Computed values

[DFT (PBEsol)] AuPdRhLa [Pmmm, orthorhombic]: E_form = -0.63 eV per atom
[optB88-vdW] HfZrO4 [Cmmm] (remark: doubtful: it includes the strain energy of another functional's geometry): total-energy difference E − E_P-4m2 = 13.39 meV atom⁻¹
[DFT (PBEsol)] Cd2MgS3 [P3m1, trigonal]: ε(0) = 8.5
[r2SCAN meta-GGA] Sc3InN4 [Pm-3m], at 1.5 GPa: lattice parameter along the a axis = 4.543 Å, mass per unit volume = 5.416 g/cm^3, average nearest-neighbor distance = 2.271 Å, minimum first-shell coordination distance d_min of N = 2.271 Å, longest N bond length in the first coordination shell = 2.271 Å, relative change in volume ΔV/V_0 = -0.739 %
[PET-OMat-S (machine-learned potential)] Y2Ni2Cu [Immm]: lowest zone-center optical phonon frequency (negative if imaginary) = 110.7 cm⁻¹
[AM05] Al2ZnY3 [P4/mmm, tetragonal]: E_form = -0.40 eV per atom
[r2SCAN meta-GGA] ScYO3 [Imma, orthorhombic]: average volume per atom = 12.5 Å3/atom
[SCAN+rVV10] ordered AgSn0.5Ge0.5Te2 [Fmm2, orthorhombic]: N(E) within ~0.2 eV of E_F = 0.088 states/eV per atom
[r2SCAN meta-GGA] TiMgF6 [C2/m, monoclinic] (remark: doubtful): electron effective mass = 6.34 mₑ
[HSE06 hybrid DFT] LaPdGaN [P4/nmm]: N(E) within ~0.2 eV of E_F = 0.297 states/eV per atom
[r2SCAN meta-GGA] BiKSSe [R3m, rhombohedral]: electron effective mass = 0.23 mₑ
[vdW-DF3-opt2] SnSr2Si2 [P2/m, monoclinic]: calculated band gap E_g = 0.00 eV
[HSE06+D3(BJ)] AlInSe2Te [Cm, monoclinic], (001)-plane biaxial strain: -1.6%: calculated band gap E_g = 0.00 eV
[r2SCAN meta-GGA] Ni2PdCoN [P4/mmm, tetragonal] (remark: not the ground state; doubtful): C44 = 54.47 GPa, highest Γ-point phonon frequency of the simulation cell = 640.1 cm⁻¹, Poisson's ratio from the Hill-averaged bulk and shear moduli = 0.362, polycrystalline longitudinal sound velocity = 5.761 km/s, transverse wave speed c_T in a polycrystalline solid = 2.682 km/s, Debye temperature from elastic wave velocities = 407.0 K
[HSE06 hybrid DFT] ordered Cd0.2Zn0.8Se0.2Te0.8 [R3m, rhombohedral], (10-10)-plane biaxial strain: +2.4%: calculated min. direct gap = 1.032 eV, E_strain = 8.801 meV atom⁻¹, ⟨σ_∥⟩ (tension positive) = 1.980 GPa
[r2SCAN+rVV10] rhombohedral Ni3C, +2% uniaxial deformation along [11-20], cell otherwise fixed: calculated band gap E_g = 0.00 eV
[WC] GaRhLa2 [P4/mmm, tetragonal]: E_form = -0.55 eV per atom
[r2SCAN meta-GGA] ordered In0.5Al0.5P0.75As0.25 [Amm2, orthorhombic]: E_form = -0.53 eV per atom
[LMBJ] GaSbO3 [R3m, rhombohedral]: calculated min. direct gap = 4.492 eV
[DFT (PBEsol)] Ir2SrO6 [P-31m, trigonal], +1.8% shear, axes [11-20] and [1-100]: average nearest-neighbor distance = 2.011 Å, minimum first-shell coordination distance d_min of Ir = 1.946 Å, longest Ir bond length in the first coordination shell = 1.953 Å
[DFT (PBEsol)] Na2YBiTe4 [P2/m], -1% biaxial strain in the (100) plane: average volume per atom = 31.1 Å3/atom
[r2SCAN meta-GGA] AuNiTi2 [P4mm, tetragonal], (100)-plane biaxial strain: -1.2%: N(E) within ~0.2 eV of E_F = 0.717 states/eV per atom, average v_F = 2.997 10⁵ m/s, E_strain = 2.610 meV atom⁻¹, ⟨σ_∥⟩ (tension positive) = -2.236 GPa
[DFT-LDA] Nb2TaC3 [P4/nmm, tetragonal] (remark: doubtful: it includes the strain energy of another functional's geometry): E_form = -0.67 eV per atom
[HISS] ordered In0.625Al0.375N [Cm, monoclinic]: average volume per atom = 13.1 Å3/atom
[HSE12s] beta-Sn, -1.2% axial strain in the [100] direction: lowest zone-center optical phonon frequency (negative if imaginary) = 49.25 cm⁻¹
[r2SCAN meta-GGA] ordered In0.2Ga0.2Al0.6As [R3m, rhombohedral] (remark: without LO-TO splitting): highest phonon wavenumber at q = 0 (without LO–TO splitting) = 384 cm⁻¹
[DFT (PBEsol)] Al2Ni4ZrY [P-6m2, hexagonal]: N(E) within ~0.2 eV of E_F = 0.718 states/eV per atom, VRH shear modulus G = 53.42 GPa, E_Hill = 140.7 GPa, C11 = 219.6 GPa, C12 = 105.3 GPa, C13 = 84.78 GPa
[WC] ordered W0.5Mo0.5Co [Cmmm, orthorhombic] (remark: doubtful): average v_F = 4.522 10⁵ m/s
[BEEF-vdW] Hf3VC4 [I4/mmm]: calculated band gap E_g = 0.00 eV
[TM] Ag5Ni [Cmmm, orthorhombic], (001)-plane biaxial strain: +1.5%: N(E) within ~0.2 eV of E_F = 0.382 states/eV per atom
[DFT (PBEsol)] In3GaP3Bi [Cm, monoclinic] (remark: without LO-TO splitting): highest phonon wavenumber at q = 0 (without LO–TO splitting) = 333 cm⁻¹
[GLLB-SC] Mg2GeO4 [Fd-3m], at 3 GPa: calculated band gap E_g = 6.22 eV [experimental value: Mg2GeO4 (spinel, Fd-3m): optical gap 5.1 eV (film, spectroscopic ellipsometry)]